First-principles data

| crystal | space group | case | functional | ¹³C isotropic hyperfine parameter a$_{iso}$ [MHz] | dipolar part of the ¹³C hyperfine interaction, (A∥ − A$_{iso}$)/2 [MHz] | N↑ − N↓ in the atom's Voronoi cell [electrons] |
|---|---|---|---|---|---|---|
| C | Fd-3m | Al on C's site next to Mg on C's site, charge 0, spin 1/2, about Cs symmetry, nucleus: C with 4 C at 1.50 to 1.56 Å, 1.5 Å from the atom with the most spin, mean of 2 alike | PBEsol on HSE06 geometries | -3.17 | 1.42 | 0.007 |